DFT results

Compound & Space group & System & Functional & Work function [eV] \\
\hline
CoPt8 & I4/mmm & (100) surface, 4.1 Å film & DFT (r2SCAN) & 4.97 \\